1. IInTe, nanosheet, +1.5% uniaxial strain along the shortest lattice vector: HSE06@PBE ionization energy 6.8 eV
2. S2Se2SiSn, nanosheet, +1.5% in-plane biaxial strain: DFT (LDA) (remark: doubtful) ionization energy 6.2 eV
3. Sn4SSeTe2, sheet: DFT (LDA) (remark: doubtful) ionization energy 4.6 eV
4. SbScSnTe4, nanosheet: DFT-PBE (remark: doubtful) ionization energy 4.5 eV